Computed values

We ran RPBE//r²SCAN+rVV10 on the reaction Hf(OH)* + F* + H2O(g) → Hf(OH)2* + HF(g) at a top Hf atom (originally bonded to 6 F; already out on the surface, 6.3 Å from its lattice site) on fluorinated (-111) facet of m-HfO2 carrying 18.3 F per square nanometre (rebuilt surface structure, A_cell = 1.31 nm²) (remark: not checked against measurements; the surface has many rebuilt forms, and lower ones may exist; the surface is metastable, as it has a lower form) and found that its reaction energy of the ligand's uptake is 0.31 eV.